First-principles data

DD-RSH-CAM run on ordered AlSb₀.₇₅As₀.₂₅ (space group P4̄3m, no. 215), interstitial Pt, atomically ordered alloy finished: minimum Pt–Al interatomic distance in charge state +1 = 2.49 Å, minimum Pt–Al interatomic distance in charge state 0 = 2.49 Å
r2SCAN run on NbN (space group P6̄m2, no. 187), Snᵢ migration finished: QTAIM charge of Sn in the ground-state configuration = -0.10 e, magnetic moment of the tin atom in the minimum-energy configuration = 0 μB, relaxation volume in the lowest-energy state = 30.2 Å^3, d_min(Sn-N) in the lowest-energy configuration = 2.01 Å, d_min(Sn-Nb) in the lowest-energy configuration = 2.47 Å
HSE06 ΔSCF on r2SCAN+rVV10 geometries run on bare Ge(100), with buckled dimers (p(2×2)), O atom (bonded to C and Si, and to Ge of the surface) of intact adsorbed Si(OEt)4, coverage 0.78 per nm² (remark: its lab check passed, but had no case like this) finished: O 1s BE (vs. E_vac of the adsorbate-free surface, one-point calibration to experiment) = 537.90 eV
PBEsol on r2SCAN geometries run on TaC (space group Fm3̄m, no. 225), Sbᵢ migration (remark: not checked against measurements) finished: barrier to long-range 3D migration = 4.44 eV, highest saddle-point energy along the Sb diffusion path relative to bulk Sb = 17.42 eV, E_int − E_min, with E_int for the true interstitial and E_min for the lowest-energy form, on a host site = 3.41 eV, E_m for the direct interstitial mechanism, solute never residing on a host site = 1.23 eV
HSE06-D3(BJ) on r2SCAN+rVV10 geometries run on one H2O molecule on free-standing monolayer h-BN with a triangular 16-atom hole (ten B and six N) whose 12 rim atoms are replaced by O, at the physisorption energy minimum on the upper face of the relaxed, face-asymmetric defect finished: theoretical band gap at Γ for a periodic sheet of 112 atoms = 6.07 eV
HSE06 run on monoclinic HfO₂, substitutional La on the Hf site adjacent to substitutional S on the O site, charge 0, spin 1/2, on the O site with 3 Hf at a mean 2.08 Å, about C1 symmetry, nucleus: Hf with 7 O at 2.05 to 2.26 Å and 1 S at 2.74 Å, 2.74 Å from the atom with the most spin (remark: this charge is never the stable one; the isotropic part lacks core polarization) finished: Hf-177 isotropic HFCC = -11.0 MHz, axial part (A∥ − A_iso)/2 of the ¹⁷⁷Hf hyperfine tensor = 0.32 MHz
r2SCAN run on alpha-quartz SiO₂, substitutional P on the Si site adjacent to a vacancy on the Si sublattice, energetically preferred configuration in each charge state (remark: depends on the cell's size; not checked against measurements) finished: relaxation volume in charge state 0 = -7.1 Å^3
RPBE on r2SCAN geometries run on Nb₄N₃ (space group I4/mmm, no. 139), vacancy-mediated In diffusion, Nb-substitutional, in a pair with V_Nb, rich limits at Δμ_i = 0 or zero vacancy formation energy, whichever is reached first, without other compounds (remark: the same calculation in r2SCAN missed its lab check; diffusion in real samples may be far faster) finished: activation energy of diffusion with equilibrium vacancies, Nb-rich = 4.44 eV, activation energy of diffusion with equilibrium vacancies, N-rich = 3.07 eV
TASK on r2SCAN geometries run on hexagonal ZnO (P63mc) with Bi substituting for 2.78% of the Zn atoms (1.2×10²¹ cm⁻³), periodic charge-neutral doping, pristine r2SCAN lattice constants, SOC not included (remark: the same calculation in HSE06 missed its lab check) finished: absorption-edge blueshift of the pristine host in the rigid-band approximation (RBA) at equivalent electron doping = 1.281 eV, optical effective mass of the undoped host in the rigid-band approximation at the same electron concentration = 0.460 mₑ, rigid-band unscreened plasma energy of the pristine host at equal electron density = 1.88 eV
PBEsol ΔSCF on r2SCAN+rVV10 geometries run on adsorbate-free Pt(111), Cl atom (bonded to Hf) of intact adsorbed HfCl4, surface coverage 0.94 nm⁻² (remark: not checked against measurements; a charge-transfer final state, so the main line may lie higher) finished: Cl 2p3/2 binding energy shift relative to Cl bonded to Hf in gas-phase HfCl₄ (work function of the adsorbate-free surface added) = -2.22 eV
r2SCAN+rVV10 run on Sc,P-codoped polar orthorhombic HfO₂ (Pca2₁) with 3.12% Sc and 3.12% P on the cation sites, relaxed lattice parameters and positions (zero stress), one Hf₃₀ScPO₆₄ SQS, no configurational averaging finished: volume/cation = 33.18 Å^3, mean displacement of the anions along the polar axis from the cubic fluorite positions = 0.258 Å
RPBE on rescaled r2SCAN geometries run on MoP (space group P6̄m2, no. 187), freestanding 3.02-nm-thick (0001)-oriented thin film, 19 atomic layers thick, Mo-terminated top and bottom, top side covered with 5.5 ordered H adatoms per nm², current in the [11̄00] direction at 300 K (remark: not checked against measurements) finished: ballistic conductance per unit width = 21.9 G₀/nm, ballistic conductance per unit cross-sectional area = 0.559 ×10¹⁵ S/m², ballistic conductance per area normalized to the bulk value = 0.937, bulk-normalized conductivity (CRTA, same τ as bulk) = 0.644, fraction of the adsorbate-free film's ballistic conductance along the same lattice direction = 0.929
HSE06 run on cubic Y2O3 (space group Ia-3), Ca on Y's site, on the Y site with 6 O neighbours at a mean 2.28 Å, net spin 1 μB at charge 0 and 0 μB at charge -1 (remark: the same atoms are lower as another defect; such energies were too low in their lab check) finished: E_em^vert (e⁻ capture, initial q = 0) = 3.79 eV
r2SCAN with half a core hole run on amorphous GaZnO_x (Ga/Zn = 2/1), O atom (neighbours Ga at 1.80 Å (which has 4 O), Zn at 1.91 Å (4 O), Ga at 1.99 Å (5 O)), pristine structure from quench run 3, 1 eV line broadening, absolute energy scale set by the measured peak of ZnO (remark: such values missed their lab check; a learned potential made the glass) finished: O K-edge onset energy (σ = 0.25 Mb) = 532.11 eV, centroid energy of the O K-edge absorption spectrum between 528 and 548 eV = 539.31 eV, O K-edge XAS peak position (1st of 3 peaks) = 536.9 eV, photon energy of O K-edge absorption peak 2 of 3 = 539.4 eV, oxygen K-edge NEXAFS peak position (3rd peak out of 3) = 543.4 eV
ωB97M-V//ωB97X-D3(BJ) run on protonolysis reaction Ni(CH₃O)Cl(g) + CH₃OH(g) → Ni(CH₃O)₂(g) + HCl(g) (remark: this method missed its lab check on transition metals' reaction enthalpies) finished: enthalpy change of the reaction at 298 K = 73.0 kJ/mol, ΔG_r at 1 bar and 100 °C = 82.0 kJ/mol, ΔG_r at 1 bar and 200 °C = 85.1 kJ/mol, ΔG_r at 1 bar and 300 °C = 88.3 kJ/mol, ΔG_r at 1 bar and 400 °C = 91.4 kJ/mol
HSE06 run on GaN, substitutional Zn on the Ga site adjacent to a vacancy on the Ga sublattice, charge -1, spin 3/2, about C1 symmetry, nucleus: Ga with 4 N at 1.90 to 1.97 Å, 1.9 Å from the atom with the most spin (remark: the isotropic part lacks core polarization) finished: smallest-magnitude principal value of the ⁶⁹Ga hyperfine tensor = -34.9 MHz, ⁶⁹Ga principal hyperfine coupling constant (second largest in magnitude) = -36.2 MHz, largest-magnitude principal value of the ⁶⁹Ga hyperfine tensor = -36.7 MHz
PBEsol ΔSCF on r2SCAN geometries run on Pt(111)/a-Al₂O₃/Pt(111), O atom (bonded to 2 Al at 1.66 to 1.70 Å with an angle of 145°; 4.0 Å into the amorphous Al2O3 from the electrode's outer plane) in a stack (remark: atoms' shifts narrowly missed their lab check; one small model of the interface; the shift's zero is unsure by a few tenths of an eV) finished: ΔE_B(O 1s) relative to the a-Al₂O₃ average taken 3–5.5 Å from the metal electrode = -0.91 eV, initial-state O 1s core-level BE shift (zero at the mean line 3–5.5 Å from the metal in amorphous Al₂O₃) = -0.91 eV, final-state screening component of the O 1s XPS shift relative to the mean line 3–5.5 Å into the amorphous Al₂O₃ from the metal = 0.00 eV
r2SCAN run on amorphous indium gallium zinc oxide with an atomic ratio of In:Ga:Zn = 3:1:1, O atom (bonded to 3 In and 1 Zn; 3.09 Å from the defect) at an O vacancy with one H 3.9 Å away (charge -1; as H on metal; the missing O was bonded to 2 In and 1 Zn; the metals nearest to the vacant site are Ga at 1.1 Å, Zn at 1.8 Å, Zn at 2.0 Å, In at 3.3 Å and Zn at 3.4 Å) (remark: such values missed their lab check; a learned potential made the glass; it may ionize in a larger cell; metals trap two of the electrons, and in HSE06 such forms are almost never as stable as charge +1) finished: ¹⁷O quadrupole coupling constant (C_Q) = 3.21 MHz, EFG asymmetry parameter η = 0.32
r2SCAN run on initially bare Al(111), then modified (added Cl: 10.9 per nm²), recoil ejection of AlCl from the surface, kick along the outward normal to the group fragment of 1 Al and 1 Cl as a whole with ligands that it shared with its neighbours, which has 7 Al-Al and 1 Cl-Al bonds to the surface and whose Al lies 5.66 Å below the highest atom, 0.83 nm² cell at 0 K finished: mean Al-Al anchoring bond length, pre-kick = 2.79 Å, bond length d_Cl–Al to the substrate before the impulse = 2.37 Å, Al-Cl bond distance internal to the group, pre-kick = 2.34 Å, net charge of the group from Bader analysis before the impulse = -0.61 e, Bader effective charge of the struck aluminum atom before momentum transfer = 0.26 e, average QTAIM charge of the Al atoms directly bonded to it before the impulse = 0.17 e
optB88-vdW on rev-vdW-DF2 geometries run on bare Co(0001) substrate, ordered monolayer of the alkyne C8H6 (R-C≡CH → RCC* + ½ H2, R = phenyl), grafting density 3.81 molecules/nm², 2 per simulation cell (remark: not checked against measurements; uncertain by about 0.2 μB) finished: adsorbate-induced shift in the spin moment of the FM slab = -1.6 μB per molecule
HSE06 ΔSCF run on Si₃N₄/Al₀.₂₅Ga₀.₇₅N (polar faces), Al atom (bonded to 4 N at 1.85 to 1.95 Å; 4.3 Å from the defect's centre; 1.3 Å into the Al0.25Ga0.75N from the interface at the N face (000-1) of Al0.25Ga0.75N) at interstitial H (charge +1; 5.1 Å into the Al0.25Ga0.75N from the interface at the N face (000-1) of Al0.25Ga0.75N) in a stack (remark: atoms' shifts narrowly missed their lab check; one small model of the interface; the frozen core made Al's shifts 12% off in test molecules) finished: Al 2p XPS peak shift towards higher binding energy from the mean peak position inside defect-free Al₀.₂₅Ga₀.₇₅N = 0.84 eV
r2SCAN on HSE06 geometries run on C (space group Fd3̄m, no. 227), Ge on a lattice site adjacent to a C interstitial, charge +1, spin 1/2, about C1 symmetry, nucleus: C with 4 C at 1.50 to 1.56 Å, 2.28 Å from the atom with the most spin finished: site spin magnetisation (Voronoi-cell integration) = 0.039 electrons
harmonic transition-state theory on RPBE//rev-vdW-DF2 run on reaction HCOOH* → COOH* + H* on Rh(111) precovered with 1.3 hfac per nm², 1.57 nm² cell, hfac: hexafluoroacetylacetonate (remark: any barrier to entering the layer is left out) finished: log10 of the reactive sticking probability at 300 °C, assuming no blocking by the layer = -8.7
r2SCAN+rVV10 run on monoclinic ZrO₂, space group P21/c, with Sn substituted on 6.25% of the cation sublattice, coherent with the (111) plane of the polar phase at 0% biaxial strain, in its own most stable orientation, one SQS supercell (Zr₃₀Sn₂O₆₄) (remark: not checked against measurements; the monoclinic phase is strongly distorted) finished: ⟨ε^S⟩, static relative permittivity = 26.2, ε_r,⊥ (static, clamped), long axis ~55° and twofold axis ~55° to the film's normal, normal within its acute angle = 22.4, ⟨ε_∞⟩ = 4.83, lowest principal static dielectric constant at constant strain = 16.6, ε_2^S (static, ε_1^S ≤ ε_2^S ≤ ε_3^S, principal values) = 24.3, largest principal static ε_r at constant strain = 37.6